Calculations on a lone W adatom on the Sn-alloyed Cu(111) surface, with Sn in 25% of top-layer sites with PBEsol (remark: the same calculation in r2SCAN+rVV10 missed its lab check on metal adatoms; the adatom is metastable, as it's lower once it enters or rearranges the surface; functionals disagree on its spin; the added element's arrangement is assumed) yield an adsorption energy relative to the free atom (negative = bound) of -4.376 eV.